Simulation summary

crystal & symmetry & theory & first-neighbor distance r(Zr–S) [angstrom] & first-neighbor distance r(Pu–S) [angstrom] & first-neighbor distance r(K–S) [angstrom] \\
\hline
ZrPu₃K₄S₈ & R-3m & r2SCAN+rVV10 & 2.63 & 2.80 & 3.13 \\